Simulation summary

With r2SCAN+rVV10, we obtain for CuMn$_2$Ti$_6$V$_6$ in #69 a density of states within about 0.4 eV of the Fermi energy of 1.157 states/eV per atom.